Computed values

gaseous CH2FCH=CH2 (name: 3-fluoropropene) was studied in r²SCAN-D4//ωB97X-D3(BJ) (remark: not checked against measurements; the ion is at best metastable), where its adiabatic electron affinity for forming the anion as weakly bound fragments equals 0.00 eV and its anion vertical detachment energy (anion consists of loosely bound fragments) equals 3.30 eV.
Within CCSD(T)//ωB97X-D3(BJ), gaseous SeF3 (name: selenium trifluoride) is found to have an adiabatic EA of 3.22 eV.
Within ωB97M-V//ωB97X-D3(BJ), gaseous BH(vinyl) (name: hydrido(vinyl)boron) (remark: not checked against measurements) is found to have an AEA with rearrangement upon electron attachment of 2.25 eV.
gaseous CH2CHCCF2 was studied in ωB97M-V//ωB97X-D3(BJ) (remark: not checked against measurements), where its adiabatic EA equals 1.75 eV.
Within B2GP-PLYP-D3(BJ)//ωB97X-D3(BJ), gaseous SiH2BrI (name: bromoiodosilane) (remark: not checked against measurements) is found to have an adiabatic EA of 0.89 eV and a vertical detachment energy of the anion of 2.51 eV.
Within B2GP-PLYP-D3(BJ)//ωB97X-D3(BJ), gaseous ZnH(OEt) (name: ethoxohydridozinc) (remark: not checked against measurements; the ion is at best metastable) is found to have an adiabatic EA of -0.13 eV and a vertical detachment energy of the anion of 0.80 eV.
gaseous SiHF3 (name: trifluorosilane) was studied in B2GP-PLYP-D3(BJ)//ωB97X-D3(BJ) (remark: the ion is at best metastable), where its adiabatic EA equals -0.80 eV.
gaseous NHtBu (name: tert-butylaminyl radical) was studied in PBE0-D3(BJ)//ωB97X-D3(BJ) (remark: this method's mean absolute error is over its lab check's limit), where its adiabatic EA equals 0.61 eV.
gaseous HfCpMe3 (name: (cyclopentadienyl)trimethylhafnium) was studied in PBE0-D3(BJ)//ωB97X-D3(BJ) (remark: not checked against measurements; the ion is at best metastable), where its adiabatic EA equals -0.25 eV and its vertical detachment energy of the anion equals 0.38 eV.
gaseous NiCpF (name: (cyclopentadienyl)fluoronickel) was studied in B2GP-PLYP-D3(BJ)//ωB97X-D3(BJ) (remark: not checked against measurements; the double hybrid and the other functionals disagree), where its adiabatic EA equals 1.83 eV.
gaseous CH3CH2CHCH was studied in ωB97M-V//ωB97X-D3(BJ) (remark: not checked against measurements), where its adiabatic EA equals 0.78 eV.
gaseous MnBr(CO)5 (name: bromopentacarbonylmanganese) was studied in r²SCAN-D4//ωB97X-D3(BJ) (remark: not checked against measurements), where its adiabatic EA equals 1.89 eV and its vertical detachment energy of the anion equals 2.49 eV.